Computed values

According to PBEsol, TiNi3Si8 (space group R-3m) has a DOS within ~0.4 eV of EF of 0.395 states/eV per atom, a shear modulus (VRH average) of 56.09 GPa, a VRH Young's modulus of 149.0 GPa, a C11 of 223.8 GPa, a C12 of 128.7 GPa and a C13 of 88.26 GPa.

According to r²SCAN, CuAl5 (space group P-3m1) has a DOS within ~0.4 eV of EF of 0.374 states/eV per atom.